Computed values

| Compound | System | Method | Remark | E_TS − E(separated reactants) [eV] | Surface reaction barrier starting from the adsorbed state [eV] | ΔE‡ shift of the TS level by the inhibitor (inhibited − uninhibited, best site on each) [eV] | Adsorbed-product state energy with respect to the isolated reactants [eV] | Reaction energy between isolated reactants and isolated products [eV] |
|---|---|---|---|---|---|---|---|---|
| amorphous SiO2 film surface with an areal OH density of 4.1/nm² | reaction O-H* + MoCl5 → O-MoCl4* + HCl at a full inhibitor layer of HCOOH (bound by HCOOH + OH* → CHO2* + H2O; 4.1 per nm²), less one molecule per cell,, simulation cell cross-section 1.45 nm² | optB88-vdW//r2SCAN+rVV10 | not checked against measurements; one patch of a glass that a learned potential made; the slab has a lower form | 0.69 | 1.75 | 1.31 | -0.38 | 0.09 |